Bi2TeO6 (No. 64), under 6 GPa; DFT (PBEsol); calculated smallest direct gap: 1.458 eV